compound; symmetry; system; functional; remark; conduction-band effective mass [m_e]
ZrSiN2O; #4; -; PBE+U; doubtful; 2.52
YIn2N3; #15; -1.5% biaxial strain in the (001) plane; r2SCAN; -; 0.16
SnGeBi4Te8; -; sheet, +2.4% biaxial strain in its plane; PBEsol; -; 0.10
MgCd2SnO4; #38; +2% uniaxial strain along [010], other dimensions held; LAK; -; 0.41
InGaN2; Pmc21; -; PBEsol; -; 0.07
rock-salt NaBr; Fm-3m; -; LDA; -; 0.29
Ba2CaWO6 (barium calcium tungstate); #87; +2.4% biaxial strain in the (110) plane; PBEsol; -; 0.84
BaPI; #9; -; GLLB-SC; -; 0.20
cubic perovskite KPbCl3; -; -; LDA; -; 0.25
ZnCd2WN4; #7; -; WC; -; 0.75
HfSnS4; P3m1; -; rev-vdW-DF2; -; 0.56
NaLi6BiO6; #166; -; PBEsol; -; 0.46
ordered In0.5Ga0.5S; #187; -; LDA; -; 0.15
CaAg2GeO4; #121; +2.4% uniaxial strain along [100], other dimensions held; LDA; -; 0.22
GeSi9; Cm; -2% uniaxial strain along [010]; LAK; -; 0.28
InGa2Al2As5; #8; +2% biaxial strain in the (001) plane; PBE; -; 0.03
TiGe3O6; #123; -; PBEsol; -; 0.27
Sn3ZnO4; #160; at 0.5 GPa; LDA; -; 0.64
Sr2TiSnO6; #87; +1.5% uniaxial strain along [001]; WC; -; 0.61
Cs2Ge2Cl3Br3; #8; at 1 GPa; PBE; -; 0.16
WMo3S8; P-6m2; -; LDA; -; 0.68
AgTlSe; #62; -; PBE; doubtful; 0.25
K2NiF4-type strontium orthostannate; #139; +2% biaxial strain in the (001) plane; GLLB-SC; -; 0.43
In3AlP3As; #156; -0.75% uniaxial strain along [0001]; r2SCAN; -; 0.11